crystal, system, functional, remark, net growth per cycle (GPC) of Pt at 300 °C [atoms/nm²]
"thermal ALD of Pt on Pt(111) from Pt(CH2CHCH2)2, then O2, then H2", "doses: 10 Pa for 2 s then 100 Pa for 10 s then 100 Pa for 10 s, with 5 s purges", a mean-field microkinetic model on rev-vdW-DF2 (worse than guessing on published processes), "this model missed its lab check; the precursor already loosens a ligand as it lands; the model has no sink for the precursor's carbon, so any that stays limits growth; self-limited growth; growth that counts as self-limited may still rise with the dose", 8.0